Task: estimate the r2SCAN+rVV10 result for a free-standing (111) film of 5 cation layers cut from monoclinic (P21/c) Hf0.5Zr0.5O2 (Hf and Zr in alternate planes, with 4 HF taken up on each face per 49 Å² cell) (remark: not checked against measurements).
Answer: surface stress fxx (x along the 7.29 Å cell edge, tensile > 0) -1.14 N/m, surface stress ⊥ 7.29 Å cell edge (+ tensile, − compressive) -0.69 N/m and magnitude of the surface shear stress along the 7.29 Å cell edge 0.21 N/m